BaLuYSn2Se (space group Pmmn) by DFT (LDA) -> net magnetic moment μ 0.0 Bohr magnetons per atom
SrCaAgIO₆ (space group Pc) by hybrid DFT (HSE06) -> net magnetic moment μ 0.0 Bohr magnetons per atom
Ca₃Cu₁₂MgO₁₆ (space group Fm3̄) by hybrid DFT (HSE06) -> net magnetic moment μ 0.0 Bohr magnetons per atom
NaZnAl13Te20 (space group P1) by DFT (r2SCAN) -> net magnetic moment μ 0.0 Bohr magnetons per atom